First-principles data

monoclinic HfO2, Ca_Hf-F_O associate, charge 0, spin 1/2, on the O site with 3 Hf at a mean 2.08 Å, about C1 symmetry, nucleus: Ca with 1 F at 2.23 Å and 6 O at 2.25 to 2.38 Å, part of the defect, 2.35 Å from the atom with the most spin / r²SCAN on HSE06 geometries (remark: this charge is never the stable one; the isotropic part lacks core polarization) / isotropic ⁴³Ca hyperfine coupling a -10.3 MHz / anisotropic ⁴³Ca hyperfine constant b (A∥ = a + 2b) -2.67 MHz
wurtzite AlN in P63mc, B on Al's site next to Ca on Al's site, charge 0, spin 1/2, about Cs symmetry, nucleus: Ca with 4 N at 2.19 to 2.26 Å, part of the defect, 3.0 Å from the atom with the most spin / r²SCAN on HSE06 geometries (remark: the isotropic part lacks core polarization) / isotropic ⁴³Ca hyperfine coupling a 0.34 MHz / anisotropic ⁴³Ca hyperfine constant b (A∥ = a + 2b) -0.27 MHz
cubic Y2O3, Ca_Y-Ge_Y associate, charge +1, spin 1/2, on the Y site with 6 O at a mean 2.28 Å and the Y site with 6 O at a mean 2.28 Å, about C1 symmetry, nucleus: Ca with 6 O at 2.32 to 2.60 Å, part of the defect, 2.38 Å from the atom with the most spin / DD-PBE0 on HSE06 geometries (remark: the isotropic part lacks core polarization) / isotropic ⁴³Ca hyperfine coupling a 2.73 MHz / anisotropic ⁴³Ca hyperfine constant b (A∥ = a + 2b) -0.11 MHz
Ga1 N1, Ca_Ga-Fe_Ga associate, charge -1, spin 5/2, about Cs symmetry, nucleus: Ca with 4 N at 2.22 to 2.24 Å, part of the defect, 3.17 Å from the atom with the most spin / PBEsol on HSE06 geometries (remark: the isotropic part lacks core polarization) / isotropic ⁴³Ca hyperfine coupling a -0.96 MHz / anisotropic ⁴³Ca hyperfine constant b (A∥ = a + 2b) -0.22 MHz
alpha-Al2O3 in R-3c, C on Al's site next to Ca on Al's site, charge -1, spin 1/2, about C1 symmetry, nucleus: Ca with 6 O at 2.06 to 2.37 Å, part of the defect, 3.18 Å from the atom with the most spin / PBEsol on HSE06 geometries (remark: the isotropic part lacks core polarization) / isotropic ⁴³Ca hyperfine coupling a -2.32 MHz / anisotropic ⁴³Ca hyperfine constant b (A∥ = a + 2b) -0.44 MHz